Calculated properties

r2SCAN run on Al₂CTe (I4̄2d, No. 122), at 300 K finished: third- to second-order force ratio F3/F2 in percent at classical thermal displacements = 15, 100 × τ_4ph⁻¹/τ_total⁻¹ for heat-carrying modes = 3, percent of lattice heat conduction due to interband phonon tunneling = 1